near-interfacial V_O defect with one N atom added, a-Al2O3 on a-InGaZnO4, a-InGaZnO4 side of interface 2, d = 1.6 Å by HISS (remark: one site in one model; includes a wider rearrangement of the stack; a lower structure may be missing; an unsure charge correction; not checked against measurements) -> passivation reaction energy (negative if exothermic) exchanging atoms with N2 molecules (Fermi level at mid-gap of amorphous InGaZnO4) -0.32 eV, passivation reaction energy (negative if exothermic) from NH3, releasing 3/2 H2 (Fermi level at mid-gap of amorphous InGaZnO4) 0.91 eV
O vacancy with added N near the SiO2/Si(001) interface (model 3), a-SiO2 side of interface 1, d = 5.6 Å by HISS (remark: one site in one model; not checked against measurements) -> passivation reaction energy (negative if exothermic) exchanging atoms with N2 molecules (Fermi level at mid-gap of Si) -1.68 eV, passivation reaction energy (negative if exothermic) from NH3, releasing 3/2 H2 (Fermi level at mid-gap of Si) -0.45 eV